Simulation summary

InAuLu in P31m was studied in r2SCAN, where its density of states within about 0.4 eV of the Fermi level equals 0.296 states/eV per atom.
Within r2SCAN, Ni2SrGe2 in Fmmm is found to have a density of states within about 0.4 eV of the Fermi level of 0.601 states/eV per atom.
Within vdW-DF2, the point defect Ca_{Ba} (4-fold site) in Mg4SrBa5 in P4/mmm (1 out of 20) is found to have a density of states within about 0.4 eV of the Fermi level of 1.108 states/eV per atom.
The point defect Sc_{Ru} in B2 RuSi (1 out of 16) was studied in PBEsol, where its density of states within about 0.4 eV of the Fermi level equals 0.337 states/eV per atom.
The point defect Cu_{Pt} in AuPt2Sc3 in P4/mmm (1 out of 8) was studied in HISS, where its density of states within about 0.4 eV of the Fermi level equals 0.415 states/eV per atom.
Within OFR2, a neutral Sc-on-Pd antisite in ScPdGa5 in P4/mmm (28-atom cell) is found to have a density of states within about 0.4 eV of the Fermi level of 0.373 states/eV per atom.
Within LDA, a neutral Co-on-Zr antisite in Zr2CoNi3Si4 in P-4m2 (40-atom cell) is found to have a density of states within about 0.4 eV of the Fermi level of 0.549 states/eV per atom.
The point defect Ga_{In} (6-fold site) in BiIn5Ag2Ni2 in P3m1 (1 out of 15) was studied in PBEsol, where its density of states within about 0.4 eV of the Fermi level equals 0.424 states/eV per atom.
A neutral Mg-on-Al antisite in Mg3AlB8 in P6/mmm (48-atom cell) was studied in mBEEF, where its density of states within about 0.4 eV of the Fermi level equals 0.179 states/eV per atom.
Within vdW-DF3-opt2, a neutral Ge vacancy in Ti2V2GeSi in P4mm (24-atom cell) is found to have a density of states within about 0.4 eV of the Fermi level of 0.800 states/eV per atom.
MoTaSSe3 in P3m1 was studied in r2SCAN, where its density of states within about 0.4 eV of the Fermi level equals 0.336 states/eV per atom.
Within HSE06, the point defect Hf_{Mn} in Heusler GaMnCo2 in Fm-3m (25% Hf doping) is found to have a density of states within about 0.4 eV of the Fermi level of 0.384 states/eV per atom, a spin polarisation near the Fermi level of -27.71 %, a net spin moment of the cell of 26.35 μB and a largest spin moment on one atom of 4.088 μB.
Within r2SCAN, the point defect Ag_{Zn} (next to 2 Sc, 2 Y and 10 Zn) in Zn6ScY in P4/mmm (1 out of 24) is found to have a density of states within about 0.4 eV of the Fermi level of 0.266 states/eV per atom.
Within PBEsol, the point defect Mg_{Ni}× in Cu2NiMg4 in R-3m (28-atom supercell) is found to have a density of states within about 0.4 eV of the Fermi level of 0.361 states/eV per atom.
The point defect Cu_{i}× in AlCu2Hf in P63/mmc (32-atom supercell) was studied in TM, where its density of states within about 0.4 eV of the Fermi level equals 0.344 states/eV per atom.
TaMo3S6Se2 in P-6m2 was studied in r2SCAN+SOC, where its density of states within about 0.4 eV of the Fermi level equals 0.179 states/eV per atom.
PdLaCd in P-62m was studied in PBEsol, where its density of states within about 0.4 eV of the Fermi level equals 0.680 states/eV per atom.
Within BLYP, Hf3Co2Cu in P4/mmm is found to have a density of states within about 0.4 eV of the Fermi level of 0.936 states/eV per atom.
The point defect Y_{Al}× (12-fold site) in Al5Mn2Y in I4/mmm (32-atom supercell) was studied in HSE06, where its density of states within about 0.4 eV of the Fermi level equals 0.326 states/eV per atom, its spin polarisation near the Fermi level equals -24.41 % and its largest spin moment on one atom equals 3.814 μB.
Au2V3 in I4/mmm was studied in PBEsol, where its density of states within about 0.4 eV of the Fermi level equals 0.787 states/eV per atom.
Within HSE12, the point defect V_{Ga}× in GaAuZr4N2 in P-6m2 (32-atom supercell) is found to have a density of states within about 0.4 eV of the Fermi level of 0.363 states/eV per atom.
Within HSE06, Ta substituting for W in Nb4W2RuCu in R-3m (1 in 8) is found to have a density of states within about 0.4 eV of the Fermi level of 0.423 states/eV per atom.
The point defect Ag_{Ca} in half-Heusler BiAuCa (1 out of 8) was studied in PBEsol, where its density of states within about 0.4 eV of the Fermi level equals 0.167 states/eV per atom.
Within BEEF-vdW, a neutral Al-on-Ni antisite in NbMoNi2Al4 in P-4m2 (32-atom cell) is found to have a density of states within about 0.4 eV of the Fermi level of 0.783 states/eV per atom.